{"compound": "NaScP2S6", "space_group": "P-31c", "method": "a calculation of effective masses (r2SCAN on HSE06's structure, without spin-orbit coupling)", "energy separation between the CBM and the opposite-spin conduction band edge [eV]": 0.00, "vertical energy gap from the conduction band edge to the next band up [eV]": 0.04, "minimum splitting between the top two valence bands near the VBM [eV]": 0.00, "hole effective mass in the lightest direction [m_e]": 1.46, "hole effective mass in the heaviest direction [m_e]": 25.57, "magnitude of the exchange splitting of the valence band edge [eV]": 0.00}